Computed values

bare Rh(111) surface, surface Rh atom (bonded to H and 9 Rh; 0.1 Å above the adsorbate-free surface's top heavy atom) beside intact adsorbed SiMe4, surface coverage 1.01 nm⁻² / r2SCAN on r2SCAN+rVV10 geometries / Bader charge on Rh in the ground state: 0.00 e / Rh Bader charge (core-hole state, incl. hole charge): -0.11 e